Computed values

1. gas-phase reaction SnH3(OEt) → SnH3(OH) + C2H4: ωB97M(2)//PBE0-D3(BJ) (remark: not checked against measurements) enthalpy of activation, ΔH‡, at T = 298 K for one step 257.1 kJ/mol
2. octafluorocyclobutane adsorbed on α-cristobalite SiO2(101) with 2.4 OSiMe3 and 2.4 OH per nm², coverage 0.61 per nm², intact: RPBE-D3//r2SCAN+rVV10 (remark: not checked against measurements; distant slab atoms move, so it may depend on the cell's size; one of several forms of this termination) adsorption energy E_ads (negative = exothermic) -0.03 eV